Calculated properties

* trirutile-type MgBi2O6, bismuth-site antimony, 6.25% Sb doping: hybrid DFT (HSE06) lattice constant a 4.820 Å, lattice constant c 9.652 Å, mean distance from the doped site to its 6 nearest neighbours 1.995 Å, change in volume per atom -0.772 %
* Zr2AuB2 (space group Cmmm), (110) surface, 9.1 Å film: MVS density of states within about 0.2 eV of the Fermi level 0.587 states/eV per atom
* orthorhombic ScNi5Ga7 (space group Imm2), gallium-site silicon (next to 7 Ga, 6 Ni and 1 Sc), 7.14% Si doping: r²SCAN+rVV10 (remark: doubtful: the average over energy may be far from the value at the Fermi level itself, and can even change the other way) density of states within about 0.4 eV of the Fermi level 0.438 states/eV per atom
* tetragonal In2Ga3P5 (space group I-4m2): r²SCAN+SOC (remark: doubtful: it includes the strain energy of another functional's geometry) formation energy -0.44 eV/atom
* monoclinic Ba2HgO2Br2(010) surface (space group C2/m), 10.6 Å slab: r²SCAN+D4 (remark: doubtful: it includes the strain energy of another functional's geometry) surface energy 0.55 J/m2
* tetragonal Ni4GeSi (space group P4mm), nickel-site platinum (12-fold site), 1/16 substitution: DFT (r2SCAN) density of states within about 0.4 eV of the Fermi level 0.295 states/eV per atom
* Gd2S3-type yttrium(III) oxide(001) surface (space group Pnma), 6.4 Å slab: hybrid DFT (HSE06) ionization energy 8.27 eV
* CsVAsPS7 (space group P1): DFT-PBEsol formation energy -0.54 eV/atom
* Cu2Sb-type manganese aluminum germanide (space group P4/nmm), aluminum-site magnesium, 1/8 substitution: DFT-PBEsol lattice constant a 3.841 Å, lattice constant c 5.906 Å, mean distance from the doped site to its 9 nearest neighbours 2.701 Å, change in volume per atom 1.047 %
* Mn2FeGe (space group F-43m): DFT (r2SCAN) density of states within about 0.2 eV of the Fermi level 0.578 states/eV per atom, mean Fermi velocity 3.682 10⁵ m/s, spin polarisation near the Fermi level 8.22 %, largest spin moment on one atom 3.398 μB
* tetragonal Hf4Fe(100) surface (space group I4/m), 11.5 Å slab: PET-OMat-S (machine-learned potential) surface energy 1.67 J/m2
* orthorhombic Pt3CdO6 (space group Cmmm), cadmium-site silver, 1/4 substitution: DFT (r2SCAN) lattice constant a 7.241 Å, lattice constant b 10.25 Å, lattice constant c 3.157 Å, mean distance from the doped site to its 8 nearest neighbours 2.428 Å, change in volume per atom -0.176 %